DFT results

At the DD-PBE0 on HSE06 geometries level, a W(In) center in InGaZnO4 (P2/m, monoclinic) (Ga and Zn ordered in rows, charge +1, spin 1, on the In site with 6 O at a mean 2.19 Å, about C2h symmetry, nucleus: Ga with 5 O at 1.86 to 2.16 Å, 3.61 Å from the atom with the most spin, mean of 2 alike) (remark: sensitive to the k-mesh; rough, as it's sensitive to the k-mesh; the isotropic part lacks core polarization) shows an isotropic hyperfine parameter a(⁶⁹Ga) of 15.2 MHz and a ⁶⁹Ga anisotropic hyperfine parameter b (A∥ = a + 2b) of 0.73 MHz.
At the r2SCAN on HSE06 geometries level, Ge(Ga)-Fe(Ga) in GaN (charge 0, spin 2, about C1 symmetry, nucleus: Ga with 4 N at 1.92 to 1.96 Å, 3.15 Å from the atom with the most spin, the lower in isotropic coupling's size of 2 such) (remark: the isotropic part lacks core polarization; in a test radical the isotropic part was over 25% off the all-electron value) shows an isotropic hyperfine parameter a(⁶⁹Ga) of 11.7 MHz and a ⁶⁹Ga anisotropic hyperfine parameter b (A∥ = a + 2b) of 0.77 MHz.
At the r2SCAN on HSE06 geometries level, Ca on Ga's site next to F on O's site in β-Ga2O3 (C2/m) (charge +1, spin 1/2, on the O site with 3 Ga at a mean 1.91 Å and the Ga site with 6 O at a mean 2.00 Å, about C1 symmetry, nucleus: Ga with 6 O at 1.93 to 2.07 Å, 2.07 Å from the atom with the most spin) (remark: the isotropic part lacks core polarization; in a test radical the isotropic part was over 25% off the all-electron value) shows an isotropic hyperfine parameter a(⁶⁹Ga) of -44.2 MHz and a ⁶⁹Ga anisotropic hyperfine parameter b (A∥ = a + 2b) of -0.58 MHz.
At the PBEsol on HSE06 geometries level, Te(P)-Si(Ga) in GaP (charge +1, spin 1/2, about C3v symmetry, nucleus: Ga with 4 P at 2.36 to 2.37 Å, 7.74 Å from the atom with the most spin, mean of 6 alike) (remark: this charge is never the stable one; rough, as it's sensitive to the k-mesh; the isotropic part lacks core polarization) shows an isotropic hyperfine parameter a(⁶⁹Ga) of 21.9 MHz and a ⁶⁹Ga anisotropic hyperfine parameter b (A∥ = a + 2b) of 0.69 MHz.
At the HSE06 level, Cu(i)-Ga(Si) in α-quartz SiO2 (charge -1, spin 1/2, about C1 symmetry, nucleus: Ga with 4 O at 1.77 to 1.85 Å, part of the defect, 2.82 Å from the atom with the most spin) (remark: this charge is never the stable one; the isotropic part lacks core polarization) shows an isotropic hyperfine parameter a(⁶⁹Ga) of 7.04 MHz and a ⁶⁹Ga anisotropic hyperfine parameter b (A∥ = a + 2b) of 0.27 MHz.
According to DD-PBE0 on HSE06 geometries, a substitutional vanadium impurity at the Ga site in GaAs (charge 0, spin 1, about Td symmetry, nucleus: Ga with 4 As at 2.45 to 2.46 Å, 4.02 Å from the atom with the most spin, mean of 12 alike) (remark: the isotropic part lacks core polarization) has an isotropic hyperfine parameter a(⁶⁹Ga) of 32.1 MHz and a ⁶⁹Ga anisotropic hyperfine parameter b (A∥ = a + 2b) of 0.91 MHz.
At the DD-PBE0 on HSE06 geometries level, Ga on Mg's site next to Na on Mg's site in MgO (Fm-3m) (charge -1, spin 1/2, about C2v symmetry, nucleus: Ga with 6 O at 2.08 to 2.29 Å, part of the defect and with the most spin) (remark: this charge is never the stable one; the isotropic part lacks core polarization) shows an isotropic hyperfine parameter a(⁶⁹Ga) of 8487 MHz and a ⁶⁹Ga anisotropic hyperfine parameter b (A∥ = a + 2b) of 6.08 MHz.
At the r2SCAN on HSE06 geometries level, Ga on Si's site next to interstitial Mn in diamond cubic Si (Fd-3m) (charge 0, spin 2, about Cs symmetry, nucleus: Ga with 4 Si at 2.34 to 2.47 Å and 1 Mn at 2.49 Å, part of the defect, 2.49 Å from the atom with the most spin) (remark: the isotropic part lacks core polarization; in a test radical the isotropic part was over 25% off the all-electron value) shows an isotropic hyperfine parameter a(⁶⁹Ga) of -16.6 MHz and a ⁶⁹Ga anisotropic hyperfine parameter b (A∥ = a + 2b) of -3.78 MHz.